Simulation summary

At the r2SCAN with semicore states level, a Ga atom (bonded to 5 O at 1.84 to 2.03 Å) in amorphous Ga-Zn-O with Ga:Zn = 5:1 (defect-free, quenched sample 5) (remark: such values missed their lab check; a learned potential made the glass; the sign means little, as η is near 1) shows a ⁷¹Ga C_Q of -15.0 MHz.
According to DFT (r2SCAN), a Ga atom (bonded to 4 O; 3.21 Å from the defect) at an O vacancy (charge +2; the missing O was bonded to 3 Ga; nearest metals Ga at 1.6 Å, Ga at 2.3 Å, Ga at 3.0 Å, Ga at 3.2 Å and Ga at 3.3 Å) in amorphous mixed oxide of indium, gallium and zinc in the atomic proportions 1:4:1 (remark: such values missed their lab check; a learned potential made the glass; includes a lasting rearrangement of the glass) has a ⁷¹Ga C_Q of 13.1 MHz and an asymmetry parameter of the nuclear quadrupole interaction of 0.77.
According to LAK on r2SCAN geometries, a Ga atom (bonded to 5 O at 1.91 to 2.00 Å) in amorphous In-Ga-O with In:Ga = 1:2 (defect-free, quenched sample 3) (remark: such values missed their lab check; a learned potential made the glass) has a ⁷¹Ga C_Q of -13.1 MHz.
At the LAK on r2SCAN geometries level, a Ga atom (bonded to 4 O at 1.82 to 1.90 Å) (the higher in coupling of 2 such) in amorphous Ga-Zn-O with Ga:Zn = 1:1 (defect-free, quenched sample 6) (remark: such values missed their lab check; a learned potential made the glass) shows a ⁷¹Ga C_Q of 24.7 MHz.
At the LAK on r2SCAN geometries level, a Ga atom (bonded to 5 O; 3.99 Å from the defect) at an O vacancy with one H 2.1 Å away (charge -1; as H on metal; the missing O was bonded to 1 Ga and 3 Zn; the metals nearest to the vacant site are Ga at 1.7 Å, Zn at 1.8 Å, Zn at 2.0 Å, Zn at 2.6 Å and Zn at 2.7 Å) in amorphous InGaZnO4 (cooled at 270 K/ps) (remark: such values missed their lab check; a learned potential made the glass; it may ionize in a larger cell; metals trap two of the electrons, and in HSE06 such forms are almost never as stable as charge +1; includes a lasting rearrangement of the glass) shows a ⁷¹Ga C_Q of 14.7 MHz.
At the HSE06 on r2SCAN geometries level, a Ga atom (bonded to 5 O; 2.54 Å from the defect) at interstitial H (charge +1; as a hydroxyl; nearest metals Ga at 2.4 Å, Ga at 2.5 Å, Ga at 2.6 Å, Ga at 2.8 Å and Ga at 3.1 Å) in amorphous In-Ga-O with In:Ga = 1:5 (remark: such values missed their lab check; a learned potential made the glass; includes a lasting rearrangement of the glass) shows a ⁷¹Ga C_Q of -14.3 MHz.
At the DFT (r2SCAN) level, a Ga atom (bonded to 4 O; 3.89 Å from the defect) at an O vacancy (charge +2; the missing O was bonded to 2 Ga and 1 Zn; nearest metals Ga at 2.0 Å, Ga at 2.4 Å, Zn at 2.9 Å, Ga at 3.0 Å and Zn at 3.7 Å) in amorphous Ga-Zn-O with Ga:Zn = 2:1 (remark: such values missed their lab check; a learned potential made the glass; includes a lasting rearrangement of the glass) shows a ⁷¹Ga C_Q of -17.5 MHz and an asymmetry parameter of the nuclear quadrupole interaction of 0.41.
At the LAK on r2SCAN geometries level, a Ga atom (bonded to 4 O at 1.83 to 1.87 Å) in amorphous Ga-Zn-O with Ga:Zn = 1:2 (defect-free, quenched sample 3) (remark: such values missed their lab check; a learned potential made the glass; the sign means little, as η is near 1) shows a ⁷¹Ga C_Q of 9.7 MHz.
According to HSE06 on r2SCAN geometries, a Ga atom (bonded to 4 O; 3.22 Å from the defect) at an O vacancy holding two H (charge 0; as two H on metals; the missing O was bonded to 3 Ga; nearest metals Ga at 1.7 Å, Ga at 2.1 Å, Ga at 2.9 Å, Ga at 3.2 Å and Ga at 3.5 Å) in amorphous Ga2O3 (remark: such values missed their lab check; a learned potential made the glass) has a ⁷¹Ga C_Q of -23.4 MHz.
At the r2SCAN with semicore states level, a Ga atom (bonded to 6 O at 1.93 to 2.34 Å) in amorphous In-Ga-O with In:Ga = 1:1 (defect-free, quenched sample 6) (remark: such values missed their lab check; a learned potential made the glass) shows a ⁷¹Ga C_Q of 19.0 MHz.
According to LAK on r2SCAN geometries, a Ga atom (bonded to 4 O at 1.81 to 1.89 Å) (the 2nd highest in coupling of 3 such) in amorphous mixed oxide of indium, gallium and zinc in the atomic proportions 2:3:1 (defect-free, quenched sample 4) (remark: such values missed their lab check; a learned potential made the glass) has a ⁷¹Ga C_Q of -18.4 MHz.
At the LAK on r2SCAN geometries level, a Ga atom (bonded to 5 O at 1.85 to 2.07 Å) in amorphous In-Ga oxide (In:Ga = 2:1) (defect-free, quenched sample 5) (remark: such values missed their lab check; a learned potential made the glass) shows a ⁷¹Ga C_Q of 13.5 MHz.